Calculated properties

NbCu (P2/m) was studied in PET-OMat-S (machine-learned potential), where its formation energy equals 0.09 eV per atom.

Within TPSS, ordered Cd$_{0.25}$Zn$_{0.75}$O (P$\bar{4}$m2) (remark: doubtful: it includes the strain energy of another functional's geometry) is found to have a formation energy of -1.29 eV per atom.

LuSc2S3 (P-3m1) was studied in DFT-HSE06, where its formation energy equals -2.02 eV per atom.

Within DFT-r2SCAN, Ru$_6$ZnSi (P4/mmm) is found to have a formation energy of 0.02 eV per atom.

Within vdW-DF3-opt1, ordered Mg$_{0.5}$Cd$_{0.5}$Pt (I4/mmm) is found to have a formation energy of -0.61 eV per atom.

Within PET-MAD-S 1.6 (machine-learned potential), LuZrZnCd (I4/mmm) is found to have a formation energy of -0.21 eV per atom.

Within vdW-DF-C09, MoVSe$_4$ (P$\bar{6}$m2) is found to have a formation energy of -0.70 eV per atom.

Within rev-vdW-DF2, TiIrZnAl (F-43m) (remark: doubtful: it includes the strain energy of another functional's geometry) is found to have a formation energy of -0.63 eV per atom.